DFT results

[PBEsol] alpha-Ge, boron interstitial, in the q = +1 charge state (remark: from a small supercell, whose images affect the defect strongly): distance from B to Ge (the nearest Ge) = 2.15 Å, distance from B to Ge (the 2nd nearest Ge) = 2.24 Å, distance from B to Ge (the 3rd to 5th nearest Ge) = 2.30 Å